Simulation summary

| Compound | Symmetry | Case | Functional | Remark | Result |
|---|---|---|---|---|---|
| α-alumina | R-3c | substitutional Bi on the Al site, net spin 0 μB at charge 0 and 1 μB at charge -1 | DFT-r2SCAN | such energies were too low in their lab check | vertical photoionization energy for electron emission from charge state -1 2.37 eV; vertical luminescence energy for valence-band hole capture, initial defect charge -1 4.78 eV |
| monoclinic HfO2 | - | defect pair of a Ca dopant on a Hf site and an O monovacancy (Ca_Hf–V_O), oxygen site having 3 hafnium neighbours, mean distance 2.08 Å, excess of spin-up over spin-down worth 0 μB at charge +2 and 1 μB at charge +1, charge +2 relaxed to a metastable form | DD-r2SCAN | may be a broken-symmetry spin state; one charge is never the lowest (negative U); the host also self-traps holes; such values missed their lab check | vertical optical transition energy for hole ionization at q = +2 2.12 eV |